{"formula": "MnPt3Ga", "sg": "C2/c", "xc": "r2SCAN meta-GGA", "gallium 4p occupation number per atom": 2.4, "occupied Ga 4p band center relative to the Fermi level [eV]": -4.62}
{"formula": "iron digermanide", "sg": "Fm-3m", "xc": "r2SCAN meta-GGA", "wavelength of the dip in reflectivity [nm]": 450, "reflectance R(λ_dip) [%]": 50}
{"formula": "Na2Ni(NH3)2(NH2)4", "sg": "I4/m", "xc": "r²SCAN+rVV10", "average Bader volume of Na [Å^3]": 8.7, "average Bader volume of Ni [Å^3]": 14.0, "average Bader volume of N [Å^3]": 17.3, "average Bader volume of H [Å^3]": 4.4}
{"formula": "Rb2CuBr4", "sg": "P4/mmm", "xc": "r²SCAN+rVV10", "energy separation to the next valence band of the same spin [eV]": 0.48}